We ran HSE06 on a Ga dangling bond (backed by three N) with Si in place of the Ga near the interface of SiO2 on the polar faces of GaN (depth 0.7 Å in the GaN, Ga-polar (0001) face against SiO₂, interface 1) (remark: one site in one model; a hybrid's energy for a metal is a doubtful reference; not checked against measurements) and found that its passivation reaction energy (negative if exothermic) exchanging atoms with Si and α-Ga (Fermi level at mid-gap of GaN) is -0.50 eV.